crystal	system	method	remark	result
grain-boundary F in bcc Mo, S3 (111)[1-10] symmetric tilt boundary	energetically preferred interstitial position, 0.69 nm² of boundary area per solute atom	r2SCAN	this method missed its lab check	E$_{seg}$ vs. substitutional solute in bulk Mo (E$_{seg}$ < 0: segregation favored) -2.43 eV
Mn at the coincidence interface of Mo(110) with Ta-terminated WC-type TaN(0001)	substituting on the most open Mo site, one solute atom per 1.05 nm², matched at 15:14 surface cells, rotated by 0.4°, TaN strained by 1.4% and -0.7%	r2SCAN	not checked against measurements; an idealized interface, with no sites tried inside the TaN	E$_{seg}$ vs. substitutional solute in bulk Mo (E$_{seg}$ < 0: segregation favored) 0.04 eV
Re at the coincidence interface of Mo(110) with O-terminated α-quartz SiO2(0001)	one solute atom per 1.19 nm², matched at 17:6 surface cells, rotated by 4.7°, SiO2 strained by -0.9% and -4.3%	PBEsol	not checked against measurements; an idealized interface, with no sites tried inside the SiO2; the partner has distorted	impurity segregation energy from substitutional solution in bulk molybdenum, energetically most favourable site (negative if bound) -0.14 eV
Al at the coincidence interface of Mo(110) with Ti-terminated TiN(111)	substituting on the most compressed Mo site, one solute atom per 0.98 nm², matched at 14:13 surface cells, rotated by 0.8°, TiN strained by 0.2% and -2.7%	r2SCAN	not checked against measurements; an idealized interface, with no sites tried inside the TiN	E$_{seg}$ vs. substitutional solute in bulk Mo (E$_{seg}$ < 0: segregation favored) 0.21 eV
fluorine at the coincidence-lattice interface of molybdenum (110) with the (0001) face of β-phase Si$_{3}$N$_{4}$	areal solute density 1/1.05 nm⁻², commensurate 15:2 surface cells, θ = 19.5°, ε(Si$_{3}$N$_{4}$) = 3.6%, 1.5%	r2SCAN	not checked against measurements; an idealized interface, with no sites tried inside the Si3N4; a lower, rearranged form isn't counted	impurity segregation energy from substitutional solution in bulk molybdenum, energetically most favourable site (negative if bound) -4.49 eV
P at the coincidence interface of Mo(110) with Ru(0001)	substituting for Mo 1.2 Å from the interface plane, one solute atom per 1.05 nm², matched at 15:16 surface cells, rotated by 24.7°, Ru strained by 3% and 0.9%	r2SCAN	not checked against measurements; an idealized interface, with no sites tried inside the Ru	E$_{seg}$ vs. substitutional solute in bulk Mo (E$_{seg}$ < 0: segregation favored) -0.58 eV
Si at the coincidence interface of Mo(110) with bcc Ta(110)	one solute atom per 0.63 nm², matched at 9:8 surface cells, rotated by 19.5°, Ta strained by 1.1% and 1.1%	RPBE	not checked against measurements; an idealized interface, with no sites tried inside the Ta; an atom of the conductor has entered the other material	impurity segregation energy from substitutional solution in bulk molybdenum, energetically most favourable site (negative if bound) -0.90 eV